We ran HSE06 on substitutional sulfur on the oxygen site (S$_{\mathrm{O}}$) in hexagonal Ca$_{4}$OCl$_{6}$ (space group P6$_{3}$mc) (site fraction 1/4) and found that its calculated width of the largest electronic gap close to E$_{F}$ is 5.525 eV and its calculated ε(lowest unoccupied) − ε(highest occupied) is 5.525 eV.

We ran r2SCAN+SOC on a neutral gold-on-ruthenium antisite defect (Au$_{\mathrm{Ru}}$) (site 2 of 3) in orthorhombic Ru$_{5}$AuGa$_{6}$ (space group Immm) (calculated in a cell of 24 atoms) and found that its mean density of states in a window of roughly ±0.4 eV centred on E$_{F}$ is 0.240 states/eV per atom.